## silver [Fm-3m, #225], Cd solute atom at an Ag lattice site, coherent TB on (111),, vs. its position in the bulk host
RPBE on rescaled r2SCAN geometries (VASP) results
remark: not checked against measurements
site energy at 0.0 Å from the fault center (hexagonal stacking): -0.009 eV
site energy at 2.4 Å from the fault center (cubic stacking): -0.003 eV